First-principles data

r²SCAN predicts that a (102) slab of HfTiSe3S (Pm) has a specific surface energy of 0.25 J m⁻². r²SCAN gives a (001) slab of ScTi5N3 (C2/m) a specific surface energy of 1.90 J m⁻². r²SCAN gives a (01-18) slab of TiWN2 (R3m) a specific surface energy of 2.22 J m⁻². r2SCAN+rVV10 predicts that a (201) slab of NaCuSnTe2 (Pnma) (remark: perhaps lowered by a distortion) has a specific surface energy of 0.30 J m⁻².